DD-PBE0 on HSE06 geometries run on diamond cubic Si (space group Fd-3m), interstitial C atom, charge -1, spin 1/2, about Cs symmetry, nucleus: Si with 1 C at 1.76 Å and 2 Si at 2.28 Å, with the most spin finished: N↑ − N↓ in the atom's Voronoi cell = 0.340 electrons
PBEsol on HSE06 geometries run on 4H-SiC, As–C complex (As_Si–C_i), 4H polytype, charge 0, spin 1/2, on the hexagonal site of Si, about Cs symmetry, nucleus: Si with 5 C at 1.91 to 2.10 Å, 1.98 Å from the atom with the most spin finished: N↑ − N↓ in the atom's Voronoi cell = 0.002 electrons
DD-PBE0 on HSE06 geometries run on monoclinic HfO2, C–vacancy complex (C_O–Va_O), charge +1, spin 1/2, on the O site with 4 Hf at a mean 2.20 Å and the O site with 3 Hf at a mean 2.08 Å, about C1 symmetry, nucleus: Hf with 5 O at 2.04 to 2.17 Å and 1 C at 2.16 Å, 2.16 Å from the atom with the most spin (remark: this charge is never the stable one) finished: N↑ − N↓ in the atom's Voronoi cell = 0.023 electrons